We ran r2SCAN+SOC on free carriers (electrons) in Ga2CuAsS2 (space group I-4m2, No. 119) (remark: The undoped crystal's own electrons and holes change the coefficient by 10 μV/K or more up to 10¹⁸ per cm³ at 600 K and up to 10¹⁹ at 900 K, and the second set's often at heavier doping and lower temperature too. Those values hang on the gap, and on giving electrons and holes the same relaxation time. r2SCAN usually makes a gap too narrow. HSE06 gives these bands a gap of 1.14 eV) and found that its Seebeck coefficient at 300 K (doping 1e+18 per cm³) is -226 μV/K, its Seebeck coefficient at 300 K (doping 1e+19 per cm³) is -84 μV/K and its Seebeck coefficient at 300 K (doping 1e+20 per cm³) is -29 μV/K.
We ran HSE06+SOC on free holes in InBiO3 (space group Pna21, No. 33) and found that its Seebeck coefficient at 300 K (doping 1e+18 per cm³) is 765 μV/K, its Seebeck coefficient at 300 K (doping 1e+19 per cm³) is 567 μV/K, its Seebeck coefficient at 300 K (doping 1e+20 per cm³) is 369 μV/K and its Seebeck coefficient at 300 K (doping 1e+21 per cm³) is 177 μV/K.